Calculated properties

Sn(SO4)2²⁻ (aq), distorted pyramidal, with the ion at the apex, singlet, ligand bound by 4 sulfuryl O; ligand, in any protonation state: sulfate by B3LYP-D4/C-PCM with no outer waters -> vibrational zero-point energy 85.9 kJ/mol, tin coordination number (CN) 4
homogeneous gas-phase protolytic reaction between AlH2Cl and H2 producing AlH3 and HCl by ωB97X-D3(BJ) -> 298 K reaction entropy at 1 bar 10.5 J/(mol K), reaction zero-point energy change ΔE_ZPE 1.9 kJ/mol
β-Ga2O3(010) hydroxylated to 5.8 terminal OH and 5.8 bridging OH per nm², etch step *Ga + *OH + HBr(g) → *Ga-Br + H2O(g) (HBr turning OH into H2O), 1.37 nm² cell by HSE06-D3(BJ)//r²SCAN+rVV10 (remark: not checked against measurements) -> adsorption energy ΔE_ads of the unreacted species (more negative = more strongly bound) -0.40 eV, overall reaction energy (isolated reactants to isolated products) -0.21 eV, overall reaction energy at the best site identified (reactants and products both separated) -0.87 eV, reaction energy before product desorption (relative to isolated reactants) -1.47 eV
hydroxylated rutile SnO2(110), with 4.7 terminal OH and 4.7 bridging OH per nm², etch step *Sn + *OH + HBr(g) → *Sn-Br + H2O(g) (HBr turning OH into H2O), 1.29 nm² cell by rev-vdW-DF2//r²SCAN+rVV10 (remark: not checked against measurements; a higher saddle may lie on the way; a lower path may exist; may be too low, as electrons may enter the slab's coarsely sampled conduction band; sensitive to the slab's thickness; the saddle covers only a later part of the step) -> reaction barrier relative to the initial structure of the pathway 0.55 eV
bare Rh(111), C atom (bonded to 2 H, N and C; one of 2 alike) of intact adsorbed HNEt2, coverage 1.01 per nm² by r²SCAN ΔSCF on r²SCAN+rVV10 geometries (remark: not checked against measurements) -> core-level C 1s binding-energy shift (relative to C bonded to 2 H, N and C in gaseous HNEt2, after adding the adsorbate-free surface's work function) -0.54 eV, initial-state part of the C 1s shift (relative to C bonded to 2 H, N and C in gaseous HNEt2, after adding the adsorbate-free surface's work function) 1.85 eV, final-state (screening) part of the C 1s shift (relative to C bonded to 2 H, N and C in gaseous HNEt2, after adding the adsorbate-free surface's work function) -2.39 eV
a-In–Ga–Zn–O with cation ratio In:Ga:Zn = 2:1:2, O atom (of a hydroxyl; neighbours Zn at 2.07 Å (which has 4 O), In at 2.27 Å (6 O), In at 2.37 Å (6 O); H at 0.970 Å; 0.97 Å from the defect) at interstitial H (charge +1; as a hydroxyl; nearest metals Zn at 2.4 Å, In at 2.7 Å, In at 2.7 Å, In at 2.8 Å and Zn at 2.9 Å) by LAK with a full core hole on r²SCAN geometries (remark: such values missed their lab check; a learned potential made the glass) -> O K-edge XAS onset shift vs. the same atom in the defect-free structure 1.80 eV, O K-edge absorption centroid shift relative to the same atom without the defect 0.80 eV
Zn2SnO4 (P4122) doped with 1.5×10^21 cm^-3 Ti on Zn sites (6.25% substitution), periodic array of neutral dopants, site beside 6 O, at the undoped r2SCAN lattice, site symmetry 2, no spin-orbit coupling by HSE06 on r²SCAN geometries (remark: not checked against measurements) -> Fermi level relative to the conduction band minimum of the undoped host at the same electron concentration with a jellium background 1.439 eV
amorphous In-Zn mixed oxide with a molar In-to-Zn ratio of 1:1, In atom (with a share of the trapped electrons; neighbours O at 2.07, 2.10 and 2.19 Å; nearest metal In at 2.92 Å; 1.41 Å from the defect) at an O vacancy (charge 0; the missing O was bonded to 4 In; nearest metals In at 1.4 Å, In at 2.0 Å, In at 2.4 Å, In at 2.5 Å and Zn at 3.3 Å) by r2SCAN meta-GGA (remark: not checked against measurements; a learned potential made the glass; with the core hole its sign may differ) -> In 1s binding energy shift in the initial-state approximation, relative to the In mean in the pristine film 0.52 eV, In 1s binding energy shift in the initial-state approximation, relative to the same atom without the defect 0.58 eV
aqueous Si(OH)3-OSi(OH)3 + HF reaction (Si–O cleavage, SiO2 cluster model), no further explicit waters, etchant at 1 mol/L, associative path by LC-ωPBE-D3(BJ)/SMD//B3LYP-D4 (remark: this method missed its lab check; the change with temperature is unreliable) -> log10 of the per-bond transition state theory rate in s⁻¹ at 80 °C in 1 M etchant -2.9
diamond cubic Si, Al_Si–Te_Si pair, charge 0, spin 1/2, about C3v symmetry, nucleus: Si with 4 Si at 2.35 to 2.36 Å, 3.64 Å from the atom with the most spin, mean of 6 alike by HSE06 hybrid DFT (remark: the cell is far too small for this state; the isotropic part lacks core polarization) -> smallest-magnitude principal value of the ²⁹Si hyperfine tensor -10.1 MHz, ²⁹Si A-tensor principal component of second-largest magnitude -10.9 MHz, ²⁹Si principal hyperfine coupling constant of largest magnitude -12.0 MHz
tetragonal (P42/nmc) ZrO2:Ca with Ca at a cation-site fraction of 6.25% and compensating V_O at an O-site fraction of 3.12%, clamped to the polar phase's (001) plane at +2% biaxial strain, in its own lowest orientation, one quasi-random Zr30Ca2O62 cell by r²SCAN+rVV10 (remark: this method missed its lab check; the polar phase is strongly distorted; the tetragonal cell is distorted, and is tetragonal only on average) -> energy relative to the polar orthorhombic Pca2_1 film 10.2 meV per formula unit
N(CH3)2_ad on the RhAl(110) facet terminated by both Al and Rh and already bearing Cl adatoms at an areal density of 4.0 nm⁻², 1.01 nm² cell by rev-vdW-DF2 (remark: the layer rearranges into a higher form than its reference, and a lower one may exist) -> shortest adsorbate-to-substrate N–Al bond distance 1.93 Å, shortest adsorbate-to-substrate N–Rh bond distance 2.31 Å, maximum C-H bond length within the adsorbate 1.12 Å, C–N bond distance in the adsorbate 1.47 Å
amorphous Ga-Zn oxide (Ga:Zn = 5:1), O atom (neighbours Ga at 1.81 Å (which has 3 O), Zn at 1.89 Å (4 O), Ga at 2.00 Å (5 O); 2.78 Å from the defect) at an O vacancy holding one H (charge +1; as H on metal; the missing O was bonded to 3 Ga; nearest metals Ga at 1.6 Å, Ga at 2.0 Å, Ga at 3.0 Å, Ga at 3.1 Å and Zn at 3.3 Å) by HSE06 on r²SCAN geometries (remark: such values missed their lab check; a learned potential made the glass; includes a lasting rearrangement of the glass) -> C_Q (e²qQ/h) of ¹⁷O 3.86 MHz, EFG asymmetry parameter η 0.66
gas-phase dissociative ionization e⁻ + Hf(SiCl3)(NMe2)3 → Hf(NMe2)3⁺ + SiCl3 + 2 e⁻ by ωB97M-V//ωB97X-D3(BJ) (remark: not checked against measurements) -> 0 K thermochemical threshold energy 8.89 eV
gaseous SiH3(NEtMe), name: (ethylmethylamino)silane by binary-encounter-Bethe (BEB) theory on G0W0 levels//ωB97X-D3(BJ) (remark: not checked against measurements) -> Maxwellian electron-impact ionization rate coefficient at T_e = 2 eV 3.8e-16 m³/s, Maxwellian electron-impact ionization rate coefficient at T_e = 3 eV 3.1e-15 m³/s, Maxwellian electron-impact ionization rate coefficient at T_e = 5 eV 2e-14 m³/s, Maxwellian electron-impact ionization rate coefficient at T_e = 10 eV 1.1e-13 m³/s
monoclinic HfO2, Ba_Hf–v_O pair, charge -3, spin 1/2, on the O site with 3 Hf at a mean 2.08 Å, about C1 symmetry, nucleus: Hf with 6 O at 2.02 to 2.32 Å, 3.25 Å from the atom with the most spin by HSE06 hybrid DFT -> site spin magnetisation (Voronoi-cell integration) 0.037 electrons, p-projected spin magnetization within the atom's PAW sphere 0.002 electrons, integrated d spin density inside the atomic PAW sphere 0.008 electrons
N2* on CH2CHCH2-precovered Ir(111), 2.9 CH2CHCH2 nm⁻², 1.03 nm² cell by optB88-vdW//rev-vdW-DF2 (remark: the same calculation in rev-vdW-DF2 missed its lab check on clean surfaces) -> ΔE_ads (negative for stable adsorption) -0.49 eV, ΔE_ads relative to the clean surface (positive = weaker adsorption) 0.11 eV
fluorinated monoclinic ZrO2(001), with 7.5 bridging F per nm², after replacing 2.8 O per nm² by 2 F each, 1.07 nm² cell by r²SCAN+rVV10 (remark: a rebuilt layer, which a real surface needn't reach) -> E_VBM − E_vac for the upper half of the slab -9.25 eV, lowest empty level of the top half of the slab, measured from vacuum -4.71 eV
luzonite Ga3AlAs4 (P-43m, cubic), Gd_Ga center, an ordered alloy by DD-RSH-CAM -> shortest Gd–As bond length, q = 0 2.75 Å, off-center distance of the Gd dopant, charge state 0 0.07 Å
w-AlN, B_Al–H_i pair, charge 0, spin 1/2, about Cs symmetry, nucleus: Al with 4 N at 1.87 to 1.90 Å, 4.78 Å from the atom with the most spin, mean of 2 alike by PBEsol on HSE06 geometries (remark: this charge is never the stable one) -> e²qQ/h of ²⁷Al 2.02 MHz, site spin magnetisation (Voronoi-cell integration) 0.005 electrons
clean Cu(100) surface, band of the antisymmetric deformation of CH3 bonded to N (3 modes per cell) at the reacting site after the step SiMe3(NMe2) → SiMe3* + NMe2*, 1.0 nm² cell by DFT (PBEsol) (remark: such values missed their lab check in r2SCAN+rVV10; the product may have lower forms) -> mean harmonic wavenumber weighted by IR intensity 1411 cm⁻¹
amorphous In-Ga oxide (In:Ga = 1:5), O atom (bonded to 3 Ga; 3.56 Å from the defect) at an O vacancy with one H 2.9 Å away (charge -1; as H on metal; the missing O was bonded to 4 Ga; the metals nearest to the vacant site are Ga at 1.4 Å, Ga at 1.5 Å, Ga at 2.4 Å, Ga at 3.5 Å and Ga at 3.8 Å) by HSE06 on r²SCAN geometries (remark: such values missed their lab check; a learned potential made the glass; metals trap two of the electrons, and in HSE06 such forms are almost never as stable as charge +1) -> C_Q (e²qQ/h) of ¹⁷O 3.33 MHz
bare Co(0001) surface, ordered monolayer of the carboxylic acid C19H38O2 (R-COOH → RCOO* + ½ H2, R = octadecyl), 4.76 molecules per nm², 1 per cell by BEEF-vdW on rev-vdW-DF2 geometries (remark: not checked against measurements; uncertain by about 0.2 μB) -> adsorbate-induced shift in the spin moment of the FM slab 0.0 μB per molecule
gas-phase oxygen transfer Rh(MeCp) + N2O → RhO(MeCp) + N2 by ωB97M-V//ωB97X-D3(BJ) (remark: this method missed its lab check on activation energies; a far lower saddle may exist) -> TS enthalpy relative to isolated reactants (triplet surface, T = 298 K) -38.6 kJ/mol
diamond-cubic Ge, N_Ge–Si_Ge pair, at the measured lattice, charge 0, spin 1/2, about Cs symmetry, nucleus: Si with 1 N at 1.80 Å and 3 Ge at 2.42 to 2.50 Å, part of the defect, 3.8 Å from the atom with the most spin by DD-PBE0 on HSE06 geometries (remark: the isotropic part lacks core polarization) -> isotropic hyperfine interaction with the ²⁹Si nucleus -0.76 MHz, ²⁹Si anisotropic HFCC A_aniso (A∥ = A_iso + 2A_aniso) -1.01 MHz
aqueous cleavage of the Si-O bond of Si(OH)3-OAs(OH)2 (a cluster model of arsenic-doped oxide) by HF with HCl, 3 further explicit waters, etchant at 1 mol/L, its parts already together, associative path by ωB97M-V/SMD//B3LYP-D4 (remark: this method missed its lab check) -> Gibbs free energy of the product complex relative to the separated reactants at 25 °C -12.6 kJ/mol
reconstructed hydroxylated tetragonal SrTiO3(001), SrO-terminated, with OH bridging two Sr and lattice OH, after replacing 0.8 OH per nm² by Br, 1.21 nm² cell by rev-vdW-DF2//r²SCAN+rVV10 -> change in vacuum level on surface modification, aligned to the potential in the slab interior 0.81 eV
gaseous TeH(OSiMe3), name: hydrido(trimethylsiloxo)tellurium by G0W0@ωB97X-D3(BJ)//ωB97X-D3(BJ) (remark: not checked against measurements) -> binding energy of occupied level 2, counted from the highest, with levels of like energy grouped 10.4 eV, binding energy of occupied level 3, counted from the highest, with levels of like energy grouped 10.7 eV, binding energy of occupied level 4, counted from the highest, with levels of like energy grouped 11.5 eV, binding energy of occupied level 5, counted from the highest, with levels of like energy grouped 12.7 eV, binding energy of occupied level 6, counted from the highest, with levels of like energy grouped 12.8 eV, binding energy of occupied level 7, counted from the highest, with levels of like energy grouped 13.5 eV
short-circuited Pt(001)/BaTiO3(001)/Pt(001) capacitor with a tetragonal P4mm film, 17 cation planes thick, ending in TiO2, fcc Pt strained to fit the film, abrupt single-domain model, with Sn in place of all the outermost cations at its top interface, polarized toward the top interface, reached by spontaneous reversal from the opposite polarity by RPBE on r²SCAN+rVV10 geometries (remark: not checked against measurements) -> electric field in the film perpendicular to the interfaces (positive in the polarisation direction) 2.9 MV/cm
0.25 ML O(hcp)/Ru(0001)-(2×2), surface Ru atom (bonded to 9 Ru, and to C of the adsorbate; 1.1 Å below the adsorbate-free surface's top heavy atom) beside intact adsorbed CF, coverage 0.99 per nm² by r²SCAN+rVV10 (remark: at best metastable, as a reacted form is lower) -> d_min(Ru–Ru) 2.61 Å, longest Ru–Ru bond 2.75 Å, distance from surface Ru to the bonded C atom of the adsorbate 2.00 Å
sapphire (Al2O3), Ge_Al–Mg_Al pair, charge +1, spin 1/2, about C1 symmetry, nucleus: Al with 6 O at 1.79 to 2.22 Å, 2.22 Å from the atom with the most spin by r²SCAN on HSE06 geometries (remark: HSE06, which gave the structure, may spread the hole too far; the isotropic part lacks core polarization) -> isotropic component of the aluminum-27 hyperfine interaction -14.2 MHz, ²⁷Al anisotropic hyperfine constant b (A∥ = a + 2b) 0.89 MHz
wurtzite GaN co-doped with Sr (16.7% of cation sites) and Sn (16.7% of cation sites), stress-free, one quasi-random Ga32Sr8Sn8N48 cell by DFT-LDA (remark: not checked against measurements; the gap is narrow, which makes responses unsure; linear only in small strains; functionals disagree widely) -> thickness coupling coefficient kt² 1.4 %